DFT results

compound  space group  case  method  remark  defect formation energy [eV]
magnesium titanium oxide (MgTi4O8)  I-4m2  Mg_Ti⁰ center, 26-atom cell, from the pure elements  SevenNet-l3i5 (machine-learned potential)  -  0.26
intermetallic YAg7Al5  C2  Ag_Al⁰ center (site 1 of 3), 26-atom cell, from the pure elements  GGA-PBEsol  -  -0.05
intermetallic AuCu5Sn4Bi2  P3m1  V_Bi⁰ center (next to 6 Cu), 36-atom cell, from the pure elements  HSE  doubtful: it includes the strain energy of another functional's geometry  1.33
lanthanum bismuth oxide (La2BiO5)  C2  O_i⁰ center, 32-atom cell, from the pure elements  DFT-LDA  doubtful: it includes the strain energy of another functional's geometry  -1.17
Hf2TiInN  P4/mmm  neutral Hf-on-Ti antisite, 30-atom cell, from the pure elements  r²SCAN  -  0.59
barium calcium manganese oxide (BaCaMn2O5)  P4/mmm  V_Mn⁰ center, 36-atom cell, from the pure elements  r²SCAN  not the ground state; doubtful  3.82
tantalum tungsten carbide (Ta2W3C5)  P-6m2  W_Ta⁰ center, 40-atom cell, from the pure elements  HSE  doubtful: it includes the strain energy of another functional's geometry  0.09
zirconium aluminum antimonide (Zr5Al2Sb)  Fmmm  V_Zr⁰ center (14-fold site), 32-atom cell, from the pure elements  HSE  doubtful: it includes the strain energy of another functional's geometry  2.64
intermetallic TiRh6Al5  Cmmm  V_Rh⁰ center (next to 7 Al and 1 Ti), 36-atom cell, from the pure elements  r2SCAN-L  doubtful: it includes the strain energy of another functional's geometry  1.69
scandium platinum copper silicide (Sc2Pt3CuSi4)  P-4m2  Si_i⁰ center, 40-atom cell, from the pure elements  r2SCAN+SOC  -  2.48
Sn4VS5Se5  P3m1  v_Sn⁰ center (site 3 of 4), 45-atom cell, from the pure elements  BEEF-vdW  doubtful: it includes the strain energy of another functional's geometry  4.05
YPtAuIn  F-43m  neutral Y-on-Pt antisite, 32-atom cell, from the pure elements  WC  doubtful: it includes the strain energy of another functional's geometry  1.50
Ni2Se3S  -  neutral Ni-on-Se antisite (site 3 of 3) in a sheet, 36-atom cell, from the pure elements  r²SCAN  -  1.78
intermetallic Sc2IrCo  Fm-3m  V_Co⁰ center, 32-atom cell, from the pure elements  r2SCAN+rVV10  -  0.90
intermetallic Ag2CuAl2  Imm2  Cu_Ag⁰ center (next to 6 Ag, 2 Al and 4 Cu), 35-atom cell, from the pure elements  PET-OMAD-S (machine-learned potential)  -  0.16
ordered InP0.5As0.375Sb0.125  P3m1  In_P⁰ center (site 4 of 4), 48-atom cell, from the pure elements  DFT-LDA  doubtful: it includes the strain energy of another functional's geometry  1.65